Computed values

| Formula | Space group | System | Method | Remark | Result |
|---|---|---|---|---|---|
| gas-phase silyl group transfer between SiCl(CH3)3 and Si2H6 producing CH3Si(CH3)2SiH3 and SiH3Cl | - | - | transition-state theory with Eckart tunneling on ωB97M-V//ωB97X-D3(BJ) | not checked against measurements | log10 rate constant (cm3 molecule-1 s-1, 100 °C, high-P limit) -51.9; log10 rate constant (cm3 molecule-1 s-1, 200 °C, high-P limit) -44.1; log10 rate constant (cm3 molecule-1 s-1, 300 °C, high-P limit) -38.9; log10 rate constant (cm3 molecule-1 s-1, 400 °C, high-P limit) -35.3 |
| orthorhombic NiSi (nickel monosilicide) | Pnma | Cl interstitial, kick-out configuration with Cl on the Si site, in equilibrium with 1 bar Cl2, provided no compound precipitates | r2SCAN+rVV10 on rescaled r2SCAN geometries | not checked against measurements; the small cell strains the interstitial, raising its energy | log10 of the chlorine solubility (atoms per host atom) at 100 °C -66.6; log10 of the chlorine solubility (atoms per host atom) at 400 °C -38.9; log10 of the chlorine solubility (atoms per host atom) at 800 °C -26.0 |